{"compound": "B2 RhAl", "space_group": "Pm-3m", "system": "-0.5% uniaxial strain along [111]", "method": "DFT (LDA)", "resistivity times mean free path, ρλ (in the basal plane) [10⁻¹⁶ Ω m²]": 16.56, "resistivity times mean free path, ρλ (along c) [10⁻¹⁶ Ω m²]": 16.91, "energy relative to the unstrained cell [meV/atom]": 0.358, "uniaxial stress, positive in tension [GPa]": -1.597}
{"compound": "RuSe2", "space_group": "P42/mnm", "method": "DFT-PBEsol", "energy of formation [eV/atom]": -0.16, "expt.": "RuSe2 (pyrite type, Pa-3): formation enthalpy -161.5 kJ/mol (298 K)"}